Simulation summary

Crystal, Space group, Functional, Calculated bandgap energy [eV]
trigonal TiZrPtSe₆, P312, vdW-DF2, 0.39
orthorhombic ZnIn₂, Cmmm, optB88-vdW, 0.00